{"compound": "gamma-MoC", "space_group": "P-6m2", "system": "Sn substituting for Mo, 1 in 18", "method": "HSE06", "average DOS within approximately ±0.4 eV of the Fermi level [states/eV per atom]": 0.201}
{"compound": "TlCuHfSe3", "space_group": "Cmcm", "system": "neutral Hf self-interstitial, 36-atom supercell, referenced to the pure elements", "method": "MACE-MPA-0 (machine-learned potential)", "energy of formation [eV]": -0.13}
{"compound": "SrAgCuGe2", "space_group": "I-4m2", "method": "PBEsol", "elastic constant C33 [GPa]": 134.7, "elastic constant C44 [GPa]": 41.35, "ν (Hill average)": 0.283}
{"compound": "MoWRu5Cu", "space_group": "Amm2", "method": "WC", "average DOS within approximately ±0.4 eV of the Fermi level [states/eV per atom]": 0.789}
{"compound": "MgPt2Ga", "space_group": "P63/mmc", "system": "neutral Pt vacancy, 32-atom supercell, referenced to the pure elements", "method": "r2SCAN", "energy of formation [eV]": 1.29}
{"compound": "Sb2Se2Te", "space_group": "R3m", "system": "S substituting for Se (6-fold site), 1 in 14", "method": "r2SCAN+D3(BJ)", "energy of substitution [eV]": -0.06}
{"compound": "Sr2Cu", "space_group": "C2/m", "system": "neutral Cu vacancy, Cu-rich case, periodic cell with 36 atoms", "method": "MACE-MPA-0 (machine-learned potential)", "energy of formation [eV]": 0.54}
{"compound": "K2TiFeO6", "space_group": "P4mm", "system": "neutral O vacancy (next to 1 Ti), 40-atom cell", "method": "r2SCAN", "maximum local spin moment [Bohr magnetons]": 3.323}
{"compound": "V8Al4CN3", "space_group": "P-3m1", "method": "PBEsol", "formation enthalpy [eV per atom]": -0.82}
{"compound": "AgBO2 (silver metaborate)", "space_group": "C2/m", "system": "neutral Ag self-interstitial, 32-atom supercell", "method": "r2SCAN", "displacement d_max of the most displaced host atom [Å]": 1.332}
{"compound": "VHf2Se6", "space_group": "P-31m", "method": "PET-OMat-S (machine-learned potential)", "remark": "doubtful: it includes the strain energy of another functional's geometry", "formation enthalpy [eV per atom]": -1.07}
{"compound": "BaSrAu6Ga4", "space_group": "P6/mmm", "method": "PBEsol+D3(BJ)", "remark": "doubtful", "average DOS within approximately ±0.4 eV of the Fermi level [states/eV per atom]": 0.460}
{"compound": "Hf6Fe5Ni", "space_group": "C2/m", "system": "Zn atom occupying a Fe lattice site (site 2 of 3), 1 out of 10", "method": "PBEsol+DMFT", "largest paramagnetic-state d-shell local moment at long times [Bohr magnetons]": 0.391, "highest instantaneous on-site magnetic moment of the d electrons [Bohr magnetons]": 1.711}
{"compound": "Mn6CoPt", "space_group": "P4/mmm", "system": "Ni atom occupying a Co lattice site, 1 out of 4", "method": "PBEsol", "remark": "doubtful", "unit cell dimension a [Å]": 3.577, "c [Å]": 7.095, "mean dopant-site bond length (CN = 12) [Å]": 2.486, "volume change per atom [%]": 0.048}
{"compound": "Sr2ScZrO6", "space_group": "P21/c", "system": "neutral Zr vacancy, 40-atom supercell", "method": "SOGGA", "average DOS within approximately ±0.4 eV of the Fermi level [states/eV per atom]": 1.005}
{"compound": "TaNbC2", "space_group": "P-1", "system": "neutral Nb vacancy (site 1 of 2), 32-atom cell", "method": "r2SCAN", "average displacement of first-nearest-neighbor atoms away from the defect site [Å]": 0.039, "displacement d_max of the most displaced host atom [Å]": 0.099}